Calculated properties

* orthorhombic lutetium silicide (LuSi) (Cmcm, no. 63): RPBE + defect scattering theory (remark: not checked against measurements) residual resistivity per at.% of excess Lu (dilute limit, with Si vacancy as the compensating defect) 119 μΩ cm
* cubic Al-Lu compound Al3Lu (Pm-3m, no. 221): PBEsol + defect scattering theory (remark: not checked against measurements; this defect holds the excess only above a site fraction of about 6e-09 at 400 °C) residual resistivity per at.% of excess Lu (dilute limit, with Lu on Al's site as the compensating defect) 18.6 μΩ cm